1. NiCaSi2 (space group P63/mmc, hexagonal): HISS calculated bandgap energy 0.00 eV